Ga2SnBi2 in I4/mmm by PET-OMAD-S (machine-learned potential) => mean atomic volume 26 A^3/atom
PtMn2Ni2 in P4/n, 2/2 superlattice by PET-OMat-S (machine-learned potential) => mean atomic volume 12 A^3/atom
Nb2Co2SiGe in Pmc21, 4 + 4 superlattice by DFT-r2SCAN => mean atomic volume 14 A^3/atom
ordered YSi0.5Ge0.5 in C2/m, 2/2 superlattice by PET-OMAD-S (machine-learned potential) => mean atomic volume 22 A^3/atom